DFT results

* CF2O_ads on iridium (211): rev-vdW-DF2 shortest bond from adsorbate O to surface Ir 1.99 Å, shortest bond from adsorbate C to surface Ir 2.09 Å, O-C bond length within the adsorbate 1.35 Å, longest C-F bond length within the adsorbate 1.38 Å